- In2Al2P3As (R3m), Cd substituting for Al (next to 3 As and 1 P), 1 in 8: r2SCAN meta-GGA (remark: doubtful: the moment doesn't fit the electron count, so bands are partly filled on this k-mesh) net spin magnetization integrated over the cell 0.556 μB, maximum atom-resolved spin moment 0.075 μB